Calculated properties

LaMnSi (P4/nmm), using the LaMnGe cell parameters | GGA-PBEsol | mean distance to the nearest neighbour: 2.617 Å | mean distance from the Si site to its 4 nearest neighbours: 2.393 Å